Calculated properties

Calculations on a 2D slab of TaTeSe (on the lattice of MoTeSe) with r²SCAN+rVV10 yield a density of electronic states g(E) within roughly 0.2 eV on either side of the Fermi level of 0.916 states/eV per atom.

Calculations on GaAl<sub>4</sub>P<sub>5</sub> (#119) (-1% biaxial strain in the (001) plane) with PBE yield a strain energy E<sub>s</sub> of 1.756 meV per atom and a mean in-plane stress (negative in compression) of -1.326 GPa.

Calculations on MgSnO<sub>2</sub> (#129) with r²SCAN+rVV10 yield a conduction-band effective mass of 0.51 m0.

Calculations on tungsten(VI) oxide (#113) with PBE yield a calculated direct band gap of 1.188 eV. Experimentally, WO3 (P21/c) has a smallest direct gap of 3.5 eV (direct optical gap, photoelectrochemical).